crystal, space group, system, theory, result
gadolinium aluminum garnet (Gd₃Al₅O₁₂), -, 155Gd Mössbauer effect, DFT-r2SCAN, isomer shift against a source in SmPd3 (Gd) 0.53 mm/s; quadrupole coupling (Gd) -6.97 mm/s; field gradient Vzz (Gd) -15.8 ×10²¹ V/m²; field gradient's asymmetry (Gd) 0.28
cesium gadolinium sulfate, R32, 155Gd Mössbauer effect, DFT-r2SCAN, isomer shift against a source in SmPd3 (Gd) 0.57 mm/s; quadrupole coupling (Gd) -6.22 mm/s; field gradient Vzz (Gd) -14.1 ×10²¹ V/m²; field gradient's asymmetry (Gd) 0.00
francium lithium gadolinium bromide Fr₂LiGdBr₆, Fm3̄m, 155Gd Mössbauer effect, r2SCAN+rVV10, isomer shift against a source in SmPd3 (Gd) 0.52 mm/s; quadrupole coupling (Gd) 0.00 mm/s
gadolinium platinum phosphide GdPtP, P6̄m2, 155Gd Mössbauer effect, DFT-r2SCAN, isomer shift against a source in SmPd3 (Gd) 0.58 mm/s; quadrupole coupling (Gd) -0.46 mm/s; field gradient Vzz (Gd) -1.04 ×10²¹ V/m²; field gradient's asymmetry (Gd) 0.00
Gd(OH)₂I, P2₁/m, 155Gd Mössbauer effect, r2SCAN+rVV10, isomer shift against a source in SmPd3 (Gd) 0.57 mm/s; quadrupole coupling (Gd) 7.28 mm/s; field gradient Vzz (Gd) 16.5 ×10²¹ V/m²; field gradient's asymmetry (Gd) 0.30
gadolinium platinum germanide GdPt₂Ge₂, P4/nmm, 155Gd Mössbauer effect, DFT-r2SCAN, isomer shift against a source in SmPd3 (Gd) 0.69 mm/s; quadrupole coupling (Gd) 1.54 mm/s; field gradient Vzz (Gd) 3.50 ×10²¹ V/m²; field gradient's asymmetry (Gd) 0.25
gadolinium sulfide Gd₃S₄, I4̄3d, 155Gd Mössbauer effect, DFT-r2SCAN, isomer shift against a source in SmPd3 (Gd) 0.70 mm/s
Ra3Gd2MoO9, P-3m1, 155Gd Mössbauer spectrum, DFT-r2SCAN, isomer shift against a source in SmPd3 (Gd) 0.40 mm/s; quadrupole coupling (Gd) -0.21 mm/s; field gradient Vzz (Gd) -0.47 ×10²¹ V/m²; field gradient's asymmetry (Gd) 0.00
SrGdCoO4, I4mm, 155Gd Mössbauer spectrum, DFT-r2SCAN, isomer shift against a source in SmPd3 (Gd) 0.60 mm/s; quadrupole coupling (Gd) -5.88 mm/s; field gradient Vzz (Gd) -13.3 ×10²¹ V/m²; field gradient's asymmetry (Gd) 0.00
GdOs2Si2, I4/mmm, 155Gd Mössbauer spectrum, DFT-r2SCAN, isomer shift against a source in SmPd3 (Gd) 0.49 mm/s; quadrupole coupling (Gd) -8.75 mm/s; field gradient Vzz (Gd) -19.9 ×10²¹ V/m²; field gradient's asymmetry (Gd) 0.00